Computed values

Ba₂Pt₂In (space group No. 15), (010) surface plane, t_film = 9.3 Å / DFT (PBEsol) / density of states within about 0.2 eV of the Fermi level: 0.514 states/eV per atom
TiNbGe (space group No. 189), (101̄0) surface plane, t_film = 5.9 Å / HSE06 hybrid DFT / density of states within about 0.2 eV of the Fermi level: 0.891 states/eV per atom
sinoite (Si₂N₂O), Si-site Co, 1 out of 16 / r2SCAN+rVV10 / net spin moment of the cell: 5 μB / largest spin moment on one atom: 2.969 μB
AlBN₂ (space group No. 115), (100) surface plane, t_film = 7.0 Å / r2SCAN meta-GGA / electron affinity: 3.06 eV
Mg₃Y₃Ir₂Al (space group No. 157), Ir-site Ag, 1 out of 6 / HSE06 hybrid DFT / density of states within about 0.4 eV of the Fermi level: 0.525 states/eV per atom
Ag2Cu5 (space group R-3m), (11-20) surface, 4.0 Å film / DFT (PBEsol) / work function: 4.43 eV
Zn₃Sn₂O₇ (space group No. 36), neutral H in an interstitial position, 48-atom supercell, referenced to the pure elements / MACE-MPA-0 (machine-learned potential) / formation energy: -0.31 eV
Hf₂VMo₃Si₃ (space group No. 38) / r2SCAN meta-GGA / calculated band gap: 0.00 eV
Ca2PtO4 (space group Pbam), N substituting for O (next to 2 Pt), 1 in 16 / SevenNet-0 (machine-learned potential) / substitution energy: 3.63 eV
Pt₂Cu₃ (space group No. 84), (110) surface plane, t_film = 8.2 Å / optPBE-vdW (remark: doubtful: it includes the strain energy of another functional's geometry) / surface energy: 1.85 J/m2
PtNi₃ (space group No. 12), (010) surface plane, t_film = 3.9 Å / r2SCAN meta-GGA / density of states within about 0.2 eV of the Fermi level: 1.147 states/eV per atom / spin polarisation near the Fermi level: -75.40 % / largest spin moment on one atom: 0.939 μB
VSe2, neutral Se vacancy in a sheet, 36-atom cell / optPBE-vdW / work function: 5.47 eV
Ag₈As (space group No. 139), (100) surface plane, t_film = 13.0 Å / DFT (PBEsol) / density of states within about 0.2 eV of the Fermi level: 0.354 states/eV per atom
PtB (space group P-3m1), (10-10) surface, 15.9 Å film / MS-B86bl (remark: doubtful) / work function: 5.37 eV
Zr₃Zn₃N (space group No. 227) / rVV10 / density of states within about 0.4 eV of the Fermi level: 0.663 states/eV per atom
inverse Heusler Mn₂CoGe (space group No. 216), Ge-site In, 1 out of 8 / PBEsol+DMFT / largest lasting moment of a d shell in the paramagnet: 2.867 μB / largest instantaneous moment of a d shell: 3.171 μB
ScHf₃Pt₂ (space group No. 26), (010) surface plane, t_film = 8.1 Å / HSE06 hybrid DFT / calculated band gap: 0.00 eV
Rb4Hg2O (space group C2/m), (110) surface, 4.1 Å film / DFT-LDA (remark: doubtful: it includes the strain energy of another functional's geometry) / surface energy: 0.28 J/m2
Ag₃Cu₂ (space group No. 166) / DFT-LDA / density of states within about 0.2 eV of the Fermi level: 0.273 states/eV per atom
TlHfSe₂Cl (space group No. 11), (001) surface plane, t_film = 8.5 Å / DFT (PBEsol) / calculated band gap: 1.04 eV
VPd₂Au₂ (space group No. 139), (110) surface plane, t_film = 3.9 Å / DFT (PBEsol) / work function: 5.04 eV
RuRh2Al3 (space group P4/mmm), Zn substituting for Al (8-fold site), 1 in 12 / AM05 (remark: doubtful: it includes the strain energy of another functional's geometry) / substitution energy: 1.25 eV
Y₄InSe₂S (space group No. 139) / HSEsol / density of states within about 0.4 eV of the Fermi level: 0.234 states/eV per atom / shear modulus (Hill average): 47.52 GPa / Young's modulus (Hill average): 118.8 GPa / elastic constant C11: 193.0 GPa / elastic constant C12: 22.09 GPa / elastic constant C13: 20.38 GPa
Mn₂FePdNi₂ (space group No. 99), (110) surface plane, t_film = 7.7 Å / r2SCAN+rVV10 / density of states within about 0.2 eV of the Fermi level: 0.480 states/eV per atom / spin polarisation near the Fermi level: -44.18 % / largest spin moment on one atom: 4.266 μB